| crystal | system | functional | remark | result |
|---|---|---|---|---|
| gas-phase dissociative ionization e⁻ + GeH3(OMe) → GeH2(OMe)⁺ + H + 2 e⁻ | - | PBE0-D3(BJ)//ωB97X-D3(BJ) | not checked against measurements | thermochemical reaction threshold ΔE(0 K) 10.69 eV |
| amorphous InGaZnO4 quenched at 3 K/ps | Zn atom (with a share of the trapped electrons; neighbours O at 1.94, 2.06 and 2.15 Å; nearest metal Ga at 2.44 Å; 1.74 Å from the defect) at an O vacancy (charge 0; the missing O was bonded to 1 In, 1 Ga and 2 Zn; nearest metals Zn at 1.7 Å, Ga at 1.8 Å, Zn at 2.3 Å, In at 2.4 Å and Zn at 2.9 Å) | LAK on r²SCAN geometries | such values missed their lab check; a learned potential made the glass | ⁶⁷Zn quadrupole coupling constant (C_Q) 23.7 MHz; quadrupolar asymmetry parameter η_Q 0.70 |
| clean ruthenium (0001) surface | reaction RuO4 → RuO3* + O* at a full inhibitor layer of CF3COOH (bound by CF3COOH → C2O2F3* + ½ H2; 6.3 per nm²), surface cell area 1.57 nm², p = 10 Pa | transition-state theory on rev-vdW-DF2//r²SCAN+rVV10 | not checked against measurements; from a constrained structure, not a true saddle; the inhibitors move aside, over an unknown barrier; the rate leaves out the wait in a deeper state, so may be far too fast; the top may be a constrained point on the way into the layer; with estimated vibrations | log10(r_net / s⁻¹) per site at 150 °C, competing reactions neglected -35.9; log10(r_net / s⁻¹) per site at 250 °C, competing reactions neglected -28.9; log10(r_net / s⁻¹) per site at 350 °C, competing reactions neglected -24.2 |
| amorphous SiO2 with a methylated surface, used as a model of SiOCH, having 2.8 Si-CH3 and 1.4 OH per square nanometer | reaction O-H* + CoCp(CO)2 → O-Co(CO)2* + CpH (CoCp(CO)2 = dicarbonyl(cyclopentadienyl)cobalt) at a full inhibitor layer of bis(dimethylamino)dimethylsilane (bound by SiMe2(NMe2)2 + H* → SiC4H12N* + C2H7N; 0.7 per nm²), 1.45 nm² surface unit cell | HSE06-D3(BJ)//r²SCAN+rVV10 | not checked against measurements; one patch of a glass that a learned potential made; the slab may have a lower form | transition-state energy relative to the separated reactants 1.53 eV; activation energy from the adsorbed state 2.15 eV; ΔE_TS = E_TS(with inhibitor) − E_TS(without inhibitor), best site on each surface 0.48 eV; reaction energy to the adsorbed products, relative to the separated reactants 1.06 eV; ΔE_rxn (separated reactants → separated products) 1.95 eV |
| the reaction C2H4* → 2 CH2* on Al-terminated θ-CuAl2(001) | - | rev-vdW-DF2 | not checked against measurements | ΔE of reaction with adsorbates at infinite separation -0.65 eV |
| CCHC(a) → CHC(a) + C(a) on the rhodium (211) surface | - | harmonic transition-state theory on rev-vdW-DF2 | this method missed its lab check on barriers | log10 of the forward rate constant in s⁻¹ at 200 °C 2.3; log10 of the forward rate constant in s⁻¹ at 300 °C 4.2; log10 of the forward rate constant in s⁻¹ at 400 °C 5.6; log10 of the backward rate constant in site⁻¹ s⁻¹ at 300 °C and unit coverages -3.9 |
| non-crystalline In–Ga–Zn oxide with [In]:[Ga]:[Zn] = 1:3:6 | O atom (bonded to 1 In, 1 Ga and 1 Zn; 3.26 Å from the defect) at interstitial H (charge -1; as a hydroxyl; nearest metals Ga at 2.4 Å, Zn at 2.6 Å, In at 2.7 Å, In at 2.7 Å and Zn at 3.0 Å) | r2SCAN | such values missed their lab check; a learned potential made the glass; metals trap two of the electrons, and in HSE06 such forms are almost never as stable as charge +1 | C_Q(¹⁷O) 4.82 MHz; quadrupolar asymmetry parameter η_Q 0.34 |
| missing O atom with N added, near the boundary of amorphous Al2O3 on amorphous InGaZnO4 | at a depth of 2.0 Å in amorphous Al2O3 from interface 2 | HSE06 | one site in one model; a lower structure may be missing; not checked against measurements | binding energy with respect to atomic N (positive = exothermic binding) at E_F = E_C of amorphous InGaZnO4 3.05 eV |